First-principles data

oxygen vacancy with 2 incorporated fluorine atoms near the interface of amorphous Al$_2$O$_3$ on amorphous InGaZnO$_4$ (z = 2.0 Å into amorphous Al$_2$O$_3$, with z = 0 at interface 1) was studied in r2SCAN (remark: one site in one model; not checked against measurements), where its binding energy (positive if bound) relative to 2 free F atoms (charge 0 before and after) equals 10.91 eV.
an O vacancy with added 2 F near the interface of amorphous SiO2 on amorphous InGaZnO4 (model 2) (2.3 Å into the amorphous InGaZnO4 from interface 1) was studied in r2SCAN (remark: one site in one model; includes a wider rearrangement of the stack; not checked against measurements), where its binding energy (positive if bound) relative to 2 free F atoms (charge 0 before and after) equals 10.44 eV.